First-principles data

BaCa2O3 (barium calcium oxide) (Immm, orthorhombic) by r²SCAN (remark: doubtful) → m_e* 0.53 m_e
YCuS2 (yttrium copper sulfide) (P2/m, monoclinic) by PBEsol → m_e* 0.35 m_e